First-principles data

crystal & case & functional & remark & result \\
\hline
H-passivated GaP(001) with a 2×2 reconstruction & reaction CH3(g) + H* → CH4(g) (abstraction by a radical) at a surface P atom, each dimer carrying one hydrogen atom, supercell area 1.18 nm² & r2SCAN+rVV10 & not checked against measurements & adsorption energy before reaction (negative if bound) -0.12 eV; E_rxn (separated products vs. separated reactants) -1.27 eV; ΔE_rxn from the separated reactants to the adsorbed products, prior to desorption -1.43 eV; energy required to desorb the gaseous product 0.16 eV \\
dimer-reconstructed Si(100)-(2×1) surface with each dimer atom capped by one F & etch step F2(g) → F (on a further Si) + F (on a further Si and a further Si), with the surface's Si-Si parted (the first reaction of F2 near the Si-Si back bond of (*Si)SiF3; once the site has reacted with 2 F2), cell area 1.18 nm² & rev-vdW-DF2//r2SCAN+rVV10 & not checked against measurements & adsorption energy before reaction (negative if bound) -0.10 eV; E(product) − E(separated reactants) -5.53 eV \\
a-SiO2 surface with OH coverage of 4.1 nm⁻² & etch step (*O)SiF3 + MeOH(g) → *OH + SiF3(OCH3)(g) (MeOH breaking the last Si-O back bond; once the site has reacted with 2 HF), initial d(Si-F) = 1.56, 1.57, 1.57 Å and d(Si-O) = 1.60 Å at the reacting Si, 1.60 Å bond broken, cell area 1.45 nm² & r2SCAN+rVV10 & not checked against measurements; one patch of a glass that a learned potential made; one site of one small amorphous model; the surface is metastable, as it has a lower form & reactant adsorption energy (negative if bound) -0.77 eV; energy of reaction for infinitely separated reactants and products 0.35 eV; overall reaction energy at the best site identified (reactants and products both separated) 0.12 eV; ΔE (separated reactants → adsorbed products) -0.33 eV \\
otherwise H-terminated Ge(001)-(2×1) & reaction B2H6(g) → BH3* + BH3(g) (dissociative adsorption; one BH3 stays on the Ge atom) at the two atoms of one dimer (bare Ge and bare Si), surface supercell of 2.56 nm² & r2SCAN+rVV10 & not checked against measurements & adsorption energy before reaction (negative if bound) -0.30 eV; E_rxn (separated products vs. separated reactants) 0.23 eV \\
amorphous HfO2 with 6.7 OH per nm² & reaction O-H* + ZrCp(NMe2)3 → O-Zr(C5H5)(NMe2)2* + HNMe2 (first ligand exchange), 1.19 nm² cell & rev-vdW-DF2//r2SCAN+rVV10 & not checked against measurements; one patch of a glass that a learned potential made & adsorption energy before reaction (negative if bound) -1.30 eV; ΔE_rxn from the separated reactants to the separated products, at the most favourable site found -1.61 eV \\
clean AlN(10-10) & reaction SiH4(g) → SiH3* + H* (dissociative adsorption; SiH3 goes to the N atom and H to the Al atom) at two bonded surface atoms (bare Al and bare N), 1.23 nm² cell & r2SCAN+rVV10 & not checked against measurements & adsorption energy before reaction (negative if bound) -0.54 eV; energy of the product relative to the separated reactants -2.58 eV \\
(0001) surface of β-Si3N4 with 6.0 NH2 nm⁻² and 6.0 NH nm⁻² & etch step (*N)2Si(OH)2 + HCOOH(g) → (*N)Si(OCHO)(OH)2 + *NH (HCOOH breaking the Si-N back bond; once the site has reacted with 1 H2O; the site also has a dative bond to *NH2), cell area 1.50 nm² & HSE06-D3(BJ)//r2SCAN+rVV10 & not checked against measurements & adsorption energy before reaction (negative if bound) -0.74 eV; E(product) − E(separated reactants) -0.82 eV \\
Ge(110) with H termination away from the reaction site & reaction SiH4(g) → SiH3* + H* (dissociative adsorption) at two bonded surface atoms (bare Ge and bare Ge), surface supercell of 1.36 nm² & HSE06-D3(BJ)//r2SCAN+rVV10 & not checked against measurements & adsorption energy before reaction (negative if bound) -0.42 eV; energy of the product relative to the separated reactants -1.75 eV \\
clean Cu(111) & reaction SiH2Cl2 → SiH2Cl* + Cl* (dissociative adsorption), surface supercell of 0.88 nm² & rev-vdW-DF2//r2SCAN+rVV10 & not checked against measurements & adsorption energy before reaction (negative if bound) -0.36 eV; energy of the product relative to the separated reactants -0.69 eV; best-site reaction energy, separated reactants to product (best of the sites found) -0.80 eV \\
InP (001) (2x4 mixed-dimer reconstruction, otherwise clean) & reaction AsH3(g) + Cl* → AsH2* + HCl(g) (exchange with a surface group; the molecule's H atom bonds to the surface group's Cl atom, and the rest of the molecule stays on the surface) at a surface In atom, H on an adjacent P, 2.77 nm² surface cell & HSE06-D3(BJ)//r2SCAN+rVV10 & not checked against measurements & adsorption energy before reaction (negative if bound) -0.66 eV; E_rxn (separated products vs. separated reactants) 0.49 eV; ΔE_rxn from the separated reactants to the adsorbed products, prior to desorption 0.12 eV; energy required to desorb the gaseous product 0.37 eV \\